DFT results

formula, system, functional, remark, shortest distance from the molecule's Cl to the surface's Cu [Å], height of the precursor's Mo above the undisturbed layer's top heavy atom [Å], net Bader charge of the adsorbed molecule [e]
Cu(110) (clean surface), "MoCl5 adsorbed on a full inhibitor layer of (dimethylamino)trimethylsilane (bound by SiMe3(NMe2) → SiC5H14N* + ½ H2; 1.9 per nm²), less one molecule per cell,, in-plane cell area 1.08 nm²", r2SCAN+rVV10, "the inhibitors move aside, over an unknown barrier", 2.23, -2.5, -1.35